PBEsol on r2SCAN geometries run on single interstitial Hf atom in a-W2N, starting positions at the largest voids, after relaxation, mean over sites (remark: the same calculation in r2SCAN missed its lab check; a learned potential made the glass; single hops understate the barrier to diffusion) finished: Em of the easiest single hop = 2.34 eV, formation energy of the saddle-point configuration of the lowest-barrier hop, with μ_Hf = E(bulk Hf) = 0.73 eV
DFT (r2SCAN) run on amorphous In-Ga-Zn oxide (In:Ga:Zn = 1:1:4), Ga atom (bonded to 4 O; 3.06 Å from the defect) at interstitial H (charge +1; as a hydroxyl; nearest metals Ga at 2.5 Å, Zn at 2.5 Å, Zn at 2.5 Å, Zn at 2.6 Å and Zn at 2.9 Å) (remark: such values missed their lab check; a learned potential made the glass) finished: NQCC C_Q for Ga-71 = -14.0 MHz, quadrupolar asymmetry parameter ηQ = 0.78
ωB97X-D3(BJ) run on gaseous AgCl(NH3)⁻, doublet, in loosely held pieces, anion of: amminechlorosilver finished: stockholder (Hirshfeld) charge on Ag = -0.33 e, stockholder (Hirshfeld) charge on Cl = -0.57 e, net Hirshfeld spin population at the Ag site = 0.90, net Hirshfeld spin population at the Cl site = 0.07
RPBE//rev-vdW-DF2 run on the reaction Al(dmap)(CH3)2* → Al(dmap)(CH3)* + CH3* on Al/Ni-terminated NiAl(110), dmap: 1-dimethylamino-2-propoxide (remark: this method puts whole depositions too far uphill) finished: reaction energy at infinite separation of the adsorbed species = -0.14 eV
ωB97M-V//ωB97X-D3(BJ) run on the gas-phase dissociation SnMe3(NC4H8)⁻ → SnMe2(NC4H8) + CH3⁻, ligand: pyrrolidino (remark: not checked against measurements; the ion is at best metastable) finished: dissociation energy at 0 K = 2.32 eV
r2SCAN-D4//PBE0-D3(BJ) run on the gas-phase reaction Ti(NMe2)2 → Ti(NMe2) + NMe2 (remark: not checked against measurements) finished: bond-breaking enthalpy at 298 K = 337.0 kJ mol⁻¹
ωB97X-D3(BJ) run on gaseous Ru(CO)3(CNMe)⁻, doublet, anion of: tricarbonyl(methyl isocyanide)ruthenium finished: zero-point energy = 1.932 eV
PBEsol on HSE06 geometries run on beta-N4Si3, interstitial gold atom, charge 0, spin 1/2, about C3h symmetry, nucleus: Si with 4 N at 1.73 to 1.74 Å, 3.96 Å from the atom with the most spin, mean of 6 alike (remark: the isotropic part lacks core polarization) finished: isotropic ²⁹Si hyperfine parameter A_iso = 0.17 MHz, b(²⁹Si) (A∥ = a + 2b) = -0.28 MHz
r2SCAN+rVV10//rev-vdW-DF2 run on Al(CH3CH(CH2)CH3)2Br adsorbed on Al/Sc-terminated Al3Sc(111) (remark: the same calculation in rev-vdW-DF2 missed its lab check on binding energies) finished: harmonic-oscillator adsorption free energy at 10 Pa, 200 °C = -0.52 eV, harmonic-oscillator adsorption free energy at 10 Pa, 300 °C = -0.22 eV, harmonic-oscillator adsorption free energy at 10 Pa, 400 °C = 0.08 eV
r2SCAN+rVV10 on rescaled r2SCAN geometries run on Al3Ti in I4/mmm, migration of the oxygen interstitial (remark: not checked against measurements) finished: migration barrier for 3D diffusion without ZPE correction = 0.47 eV, migration energy Em for three-dimensional diffusion including r2SCAN ZPE = 0.46 eV
optB88-vdW//rev-vdW-DF2 run on CH3 on Mo(111) (remark: the same calculation in rev-vdW-DF2 missed its lab check) finished: adsorption energy E_ads (negative = bound) = -2.38 eV, ΔEf [CH4(g)/H2(g) reference] = 0.03 eV
dielectric-dependent range-separated hybrid r2SCAN run on N interstitial inside the layer of free-standing monolayer 1T-SnSe2 (remark: the defect holds the carrier little better than the perfect sheet does; the same atoms are lower as another defect; such values missed their lab check) finished: (+2/+1) level relative to the valence band maximum = 0.23 eV, (+2/+1) level's depth below the conduction band minimum = 2.13 eV, (+2/+1) transition level referenced to vacuum = -6.81 eV
hybrid DFT (HSE06) run on substitutional defect Ag_Mo in an unsupported 2H-MoS2 sheet one monolayer thick (remark: not checked against measurements) finished: E_f (q = 0, fcc Ag and bcc Mo references) = 7.56 eV
DFT (r2SCAN) run on zinc blende AlP, iron dopant on an aluminum site finished: iron Bader net charge at a total defect charge of 0 = 0.96 e, iron Bader net charge at a total defect charge of -1 = 0.82 e
harmonic transition-state theory on optB88-vdW//rev-vdW-DF2 run on SiH2N(C(CH3)(NCH(CH3)2))(CH(CH3)2)* decomposition to SiH2* and iPr-amd* on CoSi2(110) with Co/Si termination, iPr-amd: N,N'-diisopropylacetamidinate (remark: the same calculation in rev-vdW-DF2 missed its lab check on barriers; the barrier may be too low, as DFT didn't follow the whole path) finished: log10 of the rate constant of the forward reaction in s⁻¹ at 200 °C = 7.9, log10 of the rate constant of the forward reaction in s⁻¹ at 300 °C = 8.9, log10 of the rate constant of the forward reaction in s⁻¹ at 400 °C = 9.5, log10 kb (s⁻¹ per site, unit coverages) at 300 °C = 6.5
PW6B95-D3(BJ)//ωB97X-D3(BJ) run on the gas-phase silylation MoCl5 + SiHCl3 → Mo(SiCl3)Cl4 + HCl (remark: not checked against measurements) finished: enthalpy of reaction at 298 K = 38.8 kJ mol⁻¹